Simulation summary

amorphous In-Zn-O with In:Zn = 1:3, Zn atom (with a share of the trapped electrons; neighbours O at 1.96, 2.02 and 2.13 Å; nearest metal Zn at 2.54 Å; 1.44 Å from the defect) at an O vacancy (charge 0; the missing O was bonded to 1 In and 3 Zn; nearest metals Zn at 1.4 Å, Zn at 1.8 Å, In at 2.0 Å, Zn at 2.5 Å and Zn at 3.1 Å) by r2SCAN (remark: a learned potential made the glass; the structure isn't a minimum in HSE06) → change in s-orbital occupation in the atomic sphere relative to the same atom in the defect-free structure 0.04
isolated neutral As–In atom pair, lowest electronic state found by scalar-relativistic r2SCAN → relative energy E_rel of the second-lowest vs. the lowest electronic configuration found at 2 Å 0.01 eV, relative energy E_rel of the second-lowest vs. the lowest electronic configuration found at 2.2 Å 0.58 eV, relative energy E_rel of the second-lowest vs. the lowest electronic configuration found at 2.4 Å 0.26 eV
gaseous FeBr2(CO)2, name: dibromodicarbonyliron by B2GP-PLYP-D3(BJ)//ωB97X-D3(BJ) (remark: not checked against measurements) → IE_v 8.99 eV
amorphous In-Ga-Zn-O (In:Ga:Zn = 3:1:2), O atom (bonded to 3 In; 2.70 Å from the defect) at an O vacancy holding two H (charge 0; as two H on metals; the missing O was bonded to 2 In and 1 Ga; nearest metals In at 1.8 Å, Ga at 2.1 Å, In at 2.4 Å, Ga at 3.1 Å and Zn at 3.4 Å) by HSE06 on r2SCAN geometries (remark: such values missed their lab check; a learned potential made the glass; includes a lasting rearrangement of the glass) → ¹⁷O NMR quadrupolar coupling parameter C_Q 5.57 MHz
surface reaction Mo(NH2)Br3(ads) → Mo(NH2)Br2(ads) + Br(ads) on the Mo/N-terminated (001) plane of β-Mo2N by r2SCAN+rVV10//rev-vdW-DF2 (remark: the same calculation in rev-vdW-DF2 missed its lab check; may include the slab's own magnetism) → activation barrier relative to the adsorbed reactant 0.71 eV
BiPbPd2 (Cmc21), r2SCAN structure, axes b < a < c by HSE06 + Boltzmann transport with a constant mean free path (remark: the same calculation in r2SCAN missed its lab check; a component's sign depends on the scattering that is assumed) → low-field Hall coefficient R_0 for H ∥ a at T = 295 K -3.31 ×10⁻¹⁰ m³/C, ordinary R_H at 295 K (H ∥ b, low-field limit, negative if electron-like) 1.11 ×10⁻¹⁰ m³/C, ordinary Hall resistivity per unit field ρ_H/B at 295 K for weak B along c (negative for electron-like conduction) 1.80 ×10⁻¹⁰ m³/C, ordinary Hall effect (OHE) coefficient averaged over orientations at 295 K (weak field, negative for electrons) -0.134 ×10⁻¹⁰ m³/C
a-Si3N4 with 4.3 NH2/nm² and 4.3 NH/nm², reaction MoOF4 → MoOF3* + F*, 1.16 nm² cell by HSE06-D3(BJ)//r2SCAN+rVV10 (remark: not checked against measurements; its edge-sharing tetrahedra may be unusually reactive; one patch of a glass that a learned potential made; other bonds change too; the slab has a lower form) → final-state energy with products adsorbed, relative to reactants at infinite separation -2.13 eV
fragmentation pathway [YOBr]⁺ → YO + [Br]⁺ (gas phase) by ωB97M-V//ωB97X-D3(BJ) (remark: not checked against measurements) → energy of dissociation at 0 K 6.98 eV
TiN-electrode MIM stack, TiN(001)/a-Al2O3/TiN(001), interface 1 by HSE06 (remark: one small model of the interface; this method failed its lab check) → oxide conduction band minimum relative to the Fermi level 0.49 eV
monoclinic HfO2, C in an interstitial position (C_i), net spin 0 μB at charge 0 and 1 μB at charge -1, in a metastable form at charge 0 by DD-r2SCAN + one-dimensional multiphonon theory with HSE06 coupling (remark: a lower electronic state was found; one charge is never the lowest (negative U); the host also self-traps holes; other routes probably dominate; depends on where the coupling is taken; such values missed their lab check badly, and real capture can be far faster) → direct multiphonon hole capture cross-section at 300 K, charge state -1 1.1e-24 cm²
gaseous RuH2(CO)3, name: tricarbonyldihydridoruthenium by ωB97M-V//ωB97X-D3(BJ) → contribution of carbon 2p atomic orbitals to the molecular orbital holding the excess electron in the relaxed anion 40 %, contribution of ruthenium 4d atomic orbitals to the molecular orbital holding the excess electron in the relaxed anion 19 %, contribution of oxygen 2p atomic orbitals to the molecular orbital holding the excess electron in the relaxed anion 15 %, contribution of hydrogen 1s atomic orbitals to the molecular orbital holding the excess electron in the relaxed anion 12 %, contribution of ruthenium 5s atomic orbitals to the molecular orbital holding the excess electron in the relaxed anion 6 %, contribution from outside the free atoms' occupied shells to the extra electron's orbital in the optimised anion 6 %
gas-phase reaction Lu(OEt)3 → LuH(OEt)2 + MeCHO by r2SCAN-D4//PBE0-D3(BJ) (remark: not checked against measurements; the saddle lies below the separated products) → H_TS − H_reactants at 298 K, single step 125.8 kJ mol⁻¹